First-principles data

With GFN1-xTB (tight binding), we obtain for B4N2PAs (P3m1) (at 3 GPa) (remark: without LO-TO splitting) an ω_max(Γ) of 981 cm^-1.

With r²SCAN, we obtain for SrCs2I3Cl (#71) (remark: without LO-TO splitting) an ω_max(Γ) of 244 cm^-1.